First-principles data

Formula & Space group & System & Method & Remark & Result & experiment \\
\hline
TaWMo2S8 (tantalum tungsten molybdenum sulfide) & Pmm2, no. 25 & neutral point defect W_S (next to 1 Mo and 2 W), 24-atom cell, from the pure elements & MACE-MPA-0 (machine-learned potential) & doubtful: it includes the strain energy of another functional's geometry & defect formation energy 5.02 eV & - \\
PdNiGe2 & Pmn21 & (100) surface, 5.4 Å film & r²SCAN & - & calculated band gap 0.00 eV & - \\
CrNiTe2 (chromium nickel telluride) & Imm2, no. 44 & - & GGA-PBEsol & doubtful: it includes the strain energy of another functional's geometry & enthalpy of formation 0.02 eV atom⁻¹ & - \\
α-quartz germanium(IV) oxide & - & (0001)-oriented surface, 9.5 Å film & RPBE & - & CBM depth below vacuum 4.29 eV & - \\
ordered In0.5Ga0.5P & P3m1, no. 156 & (11-20)-oriented surface, 6.0 Å film & PET-MAD-S 1.6+D3(BJ) (machine-learned potential) & - & surface formation energy 0.85 J/m² & - \\
trigonal dititanium carbide & R-3m, no. 166 & - & GGA-PBEsol & - & average volume per atom 12.8 A^3/atom & - \\
CaAl2Si2 & P-3m1 & - & GGA-PBEsol & - & enthalpy of formation -0.31 eV atom⁻¹ & - \\
L10 VIr & P4/mmm, no. 123 & neutral point defect B_i, under +0.75% of biaxial strain in the (001) plane, 32-atom cell, Ir-rich & DFT-LDA & doubtful: it includes the strain energy of another functional's geometry & defect formation energy -0.27 eV & - \\
zinc silicon nitride & P3m1, no. 156 & (11-20)-oriented surface, 13.8 Å film & GGA-PBEsol & doubtful: it includes the strain energy of another functional's geometry & surface formation energy 1.30 J/m² & - \\
ordered Si0.5Ge1.5N2O & P1, no. 1 & - & HSE06@PBE & - & calculated largest eigenvalue gap in the neighborhood of the Fermi level 4.562 eV; calculated E_LUMO − E_HOMO 4.562 eV & - \\
TaMoN2 (tantalum molybdenum nitride) & P-3m1, no. 164 & (10-10)-oriented surface, 10.0 Å film & PBE+rVV10L & - & WF 4.31 eV & - \\
ordered W0.5Mo0.5SSe & P-6m2, no. 187 & point defect Cr_Mo, 1 in 4 & r2SCAN+rVV10 & doubtful: it includes the strain energy of another functional's geometry & energy of substitution 1.36 eV & - \\
Cu-Sn compound Cu3Sn & P63/mmc, no. 194 & point defect Co_Cu, 5.56% Co & GGA-PBEsol & - & density of electronic states g(E) within roughly 0.4 eV on either side of the Fermi level 0.363 states/eV per atom; electron spin polarization in an energy window around E_F -5.79 % & - \\
Pb3Cd2S3Te2 & R3m, no. 160 & - & PET-OMAD-S (machine-learned potential) & - & C44 27.60 GPa; ν (Hill average) 0.339; longitudinal sound velocity v_l (polycrystalline) 3.286 km/s; isotropic aggregate V_S 1.621 km/s; Debye characteristic temperature from elastic data 182.9 K & - \\
ordered Cd0.5Hg0.5Te & Cm, no. 8 & neutral point defect V_Hg (site 2 of 3), 36-atom cell & r²SCAN & - & average nearest-neighbor outward relaxation at the defect site -0.268 Å; maximum host-atom displacement 0.285 Å & - \\
stannic sulfide & I-42d, no. 122 & (110)-oriented surface, 9.5 Å film & DFT-LDA & - & surface formation energy 0.70 J/m² & - \\
hafnium(IV) telluride & P-3m1, no. 164 & 2D slab, 5 layers & PBE+D3(BJ) & - & WF 4.74 eV & - \\
Cd2In2O5 (cadmium indium oxide) & P-3m1, no. 164 & 2D slab, 1 layer & PBE+D3(BJ) & - & ⟨d_NN⟩ 2.244 Å; thickness between the outermost atoms 10.06 Å; lattice constant a 3.337 Å & - \\
ordered Cd0.5Zn0.5Te & P1, no. 1 & point defect Sb_Zn (site 2 of 2), 1 in 8 & r²SCAN & - & net magnetic moment of the simulation cell (spin only) 1 Bohr magnetons; largest local magnetic moment (spin contribution) 0.326 Bohr magnetons & - \\
SiO2 & - & (001) film, about 8 Å thick & HSE & - & calculated minimum vertical band gap 4.288 eV & - \\
MgZn3S2Se2 & P3m1 & - & HSE06@PBE & - & calculated band gap 2.62 eV & - \\
rocksalt rubidium fluoride & - & (001)-oriented surface, 14.0 Å film & GGA-PBEsol & - & E_vac − E_VBM 5.76 eV & - \\
Sn5CGe4 & Imm2, no. 44 & - & PET-OMat-S (machine-learned potential) & - & enthalpy of formation 0.26 eV atom⁻¹ & - \\
beta-gallium sesquioxide & C2/m, no. 12 & (001)-oriented surface, 11.3 Å film & revPBE & - & CBM depth below vacuum 5.53 eV & Ga2O3 (C2/m): electron affinity 4 eV \\
Ag-In compound Ag2In & R3m, no. 160 & (11-20)-oriented surface, 4.5 Å film & DFT-LDA & - & WF 4.71 eV & - \\
2H-tungsten(IV) telluride & - & 2D slab, 3 layers & optB86b-vdW & - & energy of cleavage 0.42 J/m² & - \\
ordered In0.25Ga0.75Se & Cm, no. 8 & 2D slab, 2 layers & PBE+D3 & doubtful & CBM depth below vacuum 4.31 eV & - \\
tin(IV) oxide & P3121, no. 152 & (0001)-oriented surface, 10.4 Å film & SevenNet-0+D3(BJ) (machine-learned potential) & - & surface formation energy 0.88 J/m² & - \\
Hf2ZrCN2 & I4mm, no. 107 & (110)-oriented surface, 4.5 Å film & r²SCAN & - & ⟨d_NN⟩ 2.199 Å; extent of the slab's atomic coordinates along the surface normal 2.411 Å; minimum interatomic distance 2.108 Å & - \\
Mg2ZnO3 & C2/m & (100) surface, 12.8 Å film & GGA-PBE & - & CBM depth below vacuum 2.74 eV & - \\
WMoTe4 & Pmn21 & - & r2SCAN+D3(BJ) & - & enthalpy of formation -0.20 eV atom⁻¹ & - \\
Ru-Ga compound Ru3Ga4 & C2/m, no. 12 & (001)-oriented surface, 14.3 Å film & GGA-PBE & - & density of electronic states g(E) within roughly 0.2 eV on either side of the Fermi level 0.812 states/eV per atom & - \\